DFT results

Task: estimate the r2SCAN result for MgPdPt2 [P4/mmm].
Answer: reflectance (450 nm) 64 %, reflectance (550 nm) 62 %, reflectance (633 nm) 64 % and reflectance (650 nm) 65 %